Computed values

With r2SCAN+rVV10, we obtain for Mn2PtTe6 (manganese platinum telluride) [P-31m, no. 162] a mean Bader charge (Mn) of 0.85 e, a mean Bader charge (Pt) of -0.38 e and a mean Bader charge (Te) of -0.22 e.
Calculations on Sr3InRhO6 (strontium indium rhodium oxide) [R-3c, no. 167] with r2SCAN yield an elastic constant (C11) of 199 GPa, an elastic constant (C12) of 77.2 GPa, an elastic constant (C13) of 70.4 GPa, an elastic constant (C33) of 258 GPa, an elastic constant (C44) of 61.2 GPa and an elastic constant (C14) of 10.6 GPa.
With r2SCAN, we obtain for Mo2Rh2Pt5 [C2/m] a mean interband ε2 from 800 to 2500 nm of 80.
With r2SCAN+rVV10, we obtain for Ag2Te2S5 [Ima2] a mean Bader charge (Ag) of 0.45 e, a mean Bader charge (Te) of 1.20 e and a mean Bader charge (S) of -0.66 e.